First-principles data

r²SCAN run on TiIrZnAl (F-43m), 600 K finished: frequency at 50% cumulative lattice thermal conductivity = 71 cm^-1, frequency at 90% cumulative lattice thermal conductivity = 268 cm^-1
r²SCAN run on Cu₂Al₆O₅(BO₃)₄ (Cm), 300 K finished: median phonon mean free path for heat conduction = 39 nm, v_median of heat-carrying phonons = 4.5 km/s, median lifetime of heat-carrying phonons = 9.5 ps